With r²SCAN+rVV10, we obtain for initially bare RuAl(110), after adsorbing 1.0 F per nm² (1.00 nm² cell) (remark: from a provisional projection; r2SCAN+rVV10's magnetism here may be an artefact) a mean F-Ru ICOHP (added F bonded to 1 Al and 2 Ru) of -0.66 eV, a mean F-Ru bond order ICOBI (added F bonded to 1 Al and 2 Ru) of 0.09, a mean F-Al ICOHP (added F bonded to 1 Al and 2 Ru) of -5.83 eV and a mean F-Al bond order ICOBI (added F bonded to 1 Al and 2 Ru) of 0.45.